We ran r²SCAN+U on CuFeAlO4 (P21) and found that its density-of-states mass of conduction electrons is 8.5 mₑ, its electron effective density of states (Nc) at 300 K is 6.3e+20 cm^-3, its energy offset of the next same-spin conduction band is 0.00 eV, its m_h is 32 mₑ, its effective hole mass for density of states calculations is 23 mₑ and its N_v at 300 K is 2.8e+21 cm^-3.